Computed values

[r²SCAN+SOC] AgCdGaTe3 (Cm), electrons (remark: The undoped crystal's own electrons and holes change the coefficient by 10 μV/K or more up to 10¹⁸ per cm³ at 600 K and up to 10¹⁹ at 900 K, and the second set's often at heavier doping and lower temperature too. Those values hang on the gap, and on giving electrons and holes the same relaxation time. r2SCAN usually makes a gap too narrow. HSE06 gives these bands a gap of 0.61 eV): peak τ-scaled power factor σS²/τ at 300 K under the constraint abs(S) ≥ 100 μV K⁻¹ = 0.97 ×10¹⁰ W/(m K² s), peak τ-scaled power factor σS²/τ at 600 K under the constraint abs(S) ≥ 100 μV K⁻¹ = 18 ×10¹⁰ W/(m K² s)
[PBEsol+SOC] La2Ir2Cu (Immm): phonon energy at 50% accumulation of the 77 K electrical resistivity = 7.8 meV
[DFT-r2SCAN] orthorhombic AuInGeS₃ (Cmcm, no. 63) (remark: has imaginary modes): minimum phonon frequency (negative if imaginary) = -57 cm^-1, upper limit of the phonon spectrum = 351 cm^-1, highest zone-center longitudinal optical phonon frequency = 351 cm^-1
[HSE06+SOC] rhombohedral potassium lanthanum sulfide (R3̄m, no. 166), hole carriers: 300 K Seebeck coefficient when doped to 1e+18 carriers per cubic centimeter = 552 uV/K, 300 K Seebeck coefficient when doped to 1e+19 carriers per cubic centimeter = 359 uV/K, 300 K Seebeck coefficient when doped to 1e+20 carriers per cubic centimeter = 202 uV/K, 300 K Seebeck coefficient when doped to 1e+21 carriers per cubic centimeter = 134 uV/K
[DFT-r2SCAN] tetragonal Cu₂FeSiS₄ (I4̄2m, no. 121): F_vib(50 K) = 44 meV per atom, F_vib(100 K) = 41 meV per atom, F_vib(200 K) = 27 meV per atom, F_vib(298 K) = 2 meV per atom, F_vib(600 K) = -112 meV per atom, F_vib(1000 K) = -321 meV per atom
[r²SCAN+SOC] hexagonal TbAuSn (P6₃mc, no. 186), hole carriers (remark: The undoped crystal's own electrons and holes change the coefficient by 10 μV/K or more up to 10²⁰ per cm³ at 300 K, up to 10²⁰ at 600 K and up to 10²⁰ at 900 K, and the second set's often at heavier doping and lower temperature too. Those values, of which some even have their sign reversed, hang on the overlap, and on giving electrons and holes the same relaxation time. r2SCAN can close a real gap. In the DFT code and without spin-orbit coupling, HSE06 gives these bands no gap): 600 K Seebeck coefficient when doped to 1e+18 carriers per cubic centimeter = -21 uV/K, 600 K Seebeck coefficient when doped to 1e+19 carriers per cubic centimeter = -20 uV/K, 600 K Seebeck coefficient when doped to 1e+20 carriers per cubic centimeter = -13 uV/K, 600 K Seebeck coefficient when doped to 1e+21 carriers per cubic centimeter = 10 uV/K
[DFT-r2SCAN] tetragonal MgCdS₂ (P4̄m2, no. 115): Kurtz–Perry effective second-harmonic generation coefficient dKP = 5.95 pm/V, largest second-harmonic generation d coefficient for all-parallel polarisations = 8.13 pm/V, Miller coefficient = 0.136 pm/V
[DFT-r2SCAN] scotlandite (lead sulphite): nearest-neighbour bond length d(S–O) = 1.53 Å, nearest-neighbour bond length d(Pb–O) = 2.57 Å